Simulation summary

amorphous SiO2 surface bearing 4.1 OH groups per nm², reaction O-H* + Ru(cymene)(chd) → O-Ru(cymene)(chd·H)* (Ru(cymene)(chd) = (1,3-cyclohexadiene)(p-cymene)ruthenium) at a full inhibitor layer of bis(dimethylamino)dimethylsilane (bound by SiMe2(NMe2)2 + H* → SiC4H12N* + C2H7N; 2.1 per nm²), A = 1.45 nm², P = 10 Pa by transition-state theory on HSE06-D3(BJ)//r²SCAN+rVV10 (remark: not checked against measurements; an unconfirmed saddle; one patch of a glass that a learned potential made; the product can fall back, so it assumes a further step that takes 1 s; the slab has a lower form; with estimated vibrations) => lg(r_net / s⁻¹) per site, competing pathways excluded, T = 150 °C -27.4, lg(r_net / s⁻¹) per site, competing pathways excluded, T = 250 °C -25.3, lg(r_net / s⁻¹) per site, competing pathways excluded, T = 350 °C -23.9